DFT results

When hexagonal W3TiKSi8N16 (space group P-6m2, #187) is calculated with the RPA on formation and cohesion (on r2SCAN's orbitals) (remark: from hcp Ti), the ACFDT-RPA formation energy is -1.04 eV per atom.